SevenNet-l3i5 (machine-learned potential) run on Cs₂ScAgF₆ (Fm3̄m) finished: Hill shear modulus = 12.65 GPa, VRH Young's modulus = 34.42 GPa, Poisson's ratio (Hill) = 0.360, longitudinal sound speed in the polycrystalline material = 3.526 km s⁻¹, aggregate shear-wave velocity V_S = 1.648 km s⁻¹, θ_D from the mean sound velocity = 207.1 K
DFT (PBEsol) run on In₄BiTe₂ (I4₁/amd), Bi-site Pb, site fraction 1/4 (remark: doubtful) finished: substitutional energy = 0.24 eV
B3PW91 run on beryllia (BeO) (P4₂/mnm) finished: median energy of optical excitations = 16.67 eV
HSE06 hybrid DFT run on stannite Cu₂HgSnTe₄, Cu-site Ag, site fraction 1/8 finished: calculated maximum bandgap in the neighbourhood of the Fermi energy = 0.417 eV, calculated E_gap (HOMO-LUMO) = 0.417 eV
r2SCAN meta-GGA run on TiSnS₂Se₂ (Imm2), Ti-site In, site fraction 1/6 finished: electronic DOS in a window of about ±0.4 eV centered on the Fermi energy = 0.302 states/eV per atom
r2SCAN meta-GGA run on WIr₃Co₂ (C2/m), (110) surface, thickness t = 5.1 Å finished: work function = 4.69 eV
r2SCAN meta-GGA run on CuBiSF₂ (Cmcm) finished: electron effective mass = 0.42 m0
r2SCANh run on MgHg4Se5 (F222), S substituting for Se (site 1 of 3), 1 in 15 finished: calculated maximum bandgap in the neighbourhood of the Fermi energy = 0.379 eV, calculated E_gap (HOMO-LUMO) = 0.379 eV
TASK run on α-Cs2CdI4 (P21/m) finished: calculated maximum bandgap in the neighbourhood of the Fermi energy = 4.441 eV, calculated E_gap (HOMO-LUMO) = 4.441 eV
r2SCAN meta-GGA run on PtPdCu₂, thin film exposing the (110) face, ca. 8 Å thick, outermost copper exchanged for magnesium finished: electronic DOS in a window of about ±0.2 eV centered on the Fermi energy = 0.340 states/eV per atom
DFT-LDA run on Ga₃AlAs₂Sb₂ (Pm), Ga-site In (site 3 of 3), site fraction 1/12 finished: calculated E_gap (HOMO-LUMO) = 0.000 eV
HSE06 hybrid DFT run on Ti₉Sc₂Al₂₅ (Cm), near pair finished: electronic DOS in a window of about ±0.4 eV centered on the Fermi energy = 0.409 states/eV per atom